{"formula": "Ba2PbSc4O9", "sg": "R-3m", "xc": "r²SCAN", "remark": "doubtful: the cell and its end members may not have kept one structure", "energy relative to the composition-weighted average of Ba3Sc4O9 and Pb3Sc4O9 in their R-3m forms [meV per atom]": 29.12}